compound  symmetry  system  functional  remark  surface formation energy [J/m²]
IrCo2Al(110) slab  P4/mmm  9.2 Å slab  r²SCAN  -  1.81
Gd2AgZn(110) slab  P4/mmm  10.1 Å slab  r²SCAN  doubtful: it includes the strain energy of another functional's geometry  1.04
KLiMnCl6(11-20) slab  P312  12.5 Å slab  GGA-PBEsol  -  0.28
CaBe2Ge2-type SrPd2Sb2(100) slab  -  11.6 Å slab  MS-B86bl  doubtful: it includes the strain energy of another functional's geometry  0.69